According to r2SCAN meta-GGA, Ac4Ag3CuO4S3Se [Cm] has a me* of 0.29 m₀. At the DFT-LDA level, GaMgZn2 [P-1] shows a near-Fermi-level density of states (DOS, window half-width ≈ 0.4 eV) of 0.316 states/eV per atom.